First-principles data

HISS predicts that the monoclinic Pd₃Au₄Cu (010) surface (C2/m, no. 12) (10.0 Å film) has a calculated E_gap of 0.00 eV.
r2SCAN+SOC gives hexagonal Sc₃Ru₃BP₂ (P6̄2m, no. 189) a calculated E_gap of 0.00 eV.
vdW-DF2 gives Nb4Mo2SiGe3 (Amm2) a ΔHf of -0.11 eV atom⁻¹.
r²SCAN gives the (110) surface of TaCo4Al5 (P4/mmm) (4.0 Å film) a workfunction of 4.63 eV.
SevenNet-0 (machine-learned potential) predicts that Zr substituting for Ta in KGeTaS5 (P-1) (1 in 6) has a substitutional energy of -0.96 eV.
optB86b-vdW gives the tetragonal CaNiRuGe₂ (100) surface (I4̄m2, no. 119) (4.0 Å film) a workfunction of 4.44 eV.
HSE06 predicts that the monoclinic AgSnMnTe₃ (001) surface (P2₁/m, no. 11) (9.3 Å film) (remark: doubtful) has a workfunction of 5.02 eV.
r²SCAN gives the point defect Y_Sc in cubic ScAu₂Zn (Fm3̄m, no. 225) (1 in 8) a substitutional energy of -0.02 eV.
SevenNet-l3i5 (machine-learned potential) predicts that tetragonal ZrNbCN (P4mm, no. 99) has a bulk modulus B0 of 251 GPa.
HSE06 gives TiRhPtZn (I-4m2) a ΔHf of -0.99 eV atom⁻¹.
HSE06 gives rhombohedral Cs₃Rb₂AuBi₂ (R3̄m, no. 166) an a of 6.473 Å, a c of 30.54 Å, a mass per unit volume of 5.325 g/cm^3, a mean distance to the closest neighbouring atom of 3.456 Å and an average nearest-neighbor distance for bismuth atoms of 2.758 Å.
r²SCAN gives the monoclinic La₅YAs₆ (010) surface (C2/m, no. 12) (6.4 Å film) a workfunction of 3.31 eV.
PBEsol gives orthorhombic Ca₃Zn₁₁ (Immm, no. 71) a Debye temperature (elastic) of 306.1 K.
HSE06 gives a neutral C vacancy in Ga3SiCN3 (Pm) (32-atom cell) a calculated widest gap in the density of states around EF of 1.698 eV, a calculated HOMO-LUMO gap of 0.732 eV, a net spin magnetic moment per cell of 2 μ_B and a maximum local spin moment of 0.103 μ_B.
r2SCAN+D3(BJ) predicts that monoclinic NbMo₃S₄Se₄ (Cm, no. 8) has a V/N of 19.4 A^3/atom.
r²SCAN gives the tetragonal Hf₂CuIn (100) surface (I4/mmm, no. 139) (11.0 Å film) a workfunction of 4.09 eV.
rVV10 predicts that the point defect Sb_Se (site 3 of 4) in orthorhombic TiMo₃Se₈ (Pmm2, no. 25) (1 in 16) has an electronic density of states near the Fermi level (within about 0.4 eV) of 0.586 states/eV per atom.
r²SCAN predicts that the orthorhombic bismuth fluoride (001) surface (Cmcm, no. 63) (10.9 Å film) has an E_vac − E_CBM of 3.33 eV.
OFR2 gives the point defect Nb_Ag in wurtz-stannite Ag₂CdSiS₄ (1 in 8) a net spin magnetic moment per cell of 3.926 μ_B and a maximum local spin moment of 2.038 μ_B.
r²SCAN predicts that monoclinic Cu₄Cd₂Si₂Te₃Se₅ (Cm, no. 8) has a mass per unit volume of 5.472 g/cm^3, a mean distance to the closest neighbouring atom of 2.440 Å, an a of 11.65 Å, a b-axis lattice constant of 8.321 Å, a c of 8.220 Å and a ∠(a, c) of the conventional cell of 90.37 degrees.
r²SCAN gives the monoclinic VAlO₃ (100) surface (P2₁/m, no. 11) (19.6 Å film) (remark: not the ground state; doubtful: two programs disagree under PBEsol) a maximum local spin moment of 1.695 μ_B.
MS-PBEl gives the monoclinic YZr₅N₆ (010) surface (C2/m, no. 12) (9.7 Å film) an electronic density of states near the Fermi level (within about 0.2 eV) of 0.328 states/eV per atom.
r2SCAN+SOC predicts that the orthorhombic Mg₂Pd₅Al (100) surface (Pbam, no. 55) (13.5 Å film) has an electronic density of states near the Fermi level (within about 0.2 eV) of 0.305 states/eV per atom.
r2SCAN+rVV10 gives FeNiZn2 (P4/mmm) a ΔHf of -0.11 eV atom⁻¹.